Calculated properties

Compound & Symmetry & System & Theory & Remark & Electron affinity [eV] \\
\hline
inverse spinel magnesium ferrite & Imma & (011) surface, outermost layer a half layer of Mg, subsurface Fe, from the bulk band edges & r²SCAN+U & - & 2.42 \\
C4H7N8NaO3 & P-1 & (100) surface, outermost layer H, subsurface HON, from the bulk band edges & r²SCAN+rVV10 & - & 2.75 \\
Cu2HgSiTe2Se2 & Fmm2 & (111) surface, outermost layer a half layer of Hg, subsurface Se, from the bulk band edges & HSE06 hybrid DFT & - & 4.58 \\
yttrium ruthenate & Fd-3m & (100) surface, outermost layer a half layer of Y2Ru2, subsurface O, from the bulk band edges & HSE06 hybrid DFT & - & 2.85 \\
Cs3NaPt2(CN)8·3H2O & C2/c & (010) surface, outermost layer Pt2C8N6, subsurface 2 N, from the bulk band edges & r²SCAN+rVV10 & - & 4.08 \\
Bi2S6O21 & P-1 & (100) surface, outermost layer 2 O (out of SO2), subsurface O (out of SO), O, S (out of SO), S (out of SO2) and 2 O, from the bulk band edges & r2SCAN meta-GGA & - & 3.90 \\
DyAsTe & Pnma & (101) surface, ending in DyTe over Te, from the bulk band edges & HSE06 hybrid DFT & 4f levels left out & 3.78 \\
Ba4P2O & Cmce & (110) surface, outermost layer a half layer of O, subsurface P, from the bulk band edges & r²SCAN+rVV10 & - & 1.87 \\